DFT results

When an In atom (bonded to 6 O; 2.73 Å from the defect) at interstitial H (charge -1; as a hydroxyl; nearest metals In at 2.6 Å, In at 2.7 Å, Ga at 2.8 Å, In at 2.8 Å and In at 3.0 Å) in amorphous InGaZnO4 (cooled at 270 K/ps) is calculated with LAK on r²SCAN geometries (remark: such values missed their lab check, which had only other elements; a learned potential made the glass; metals trap two of the electrons, and in HSE06 such forms are almost never as stable as charge +1; includes a lasting rearrangement of the glass), the ¹¹⁵In C_Q is -393 MHz.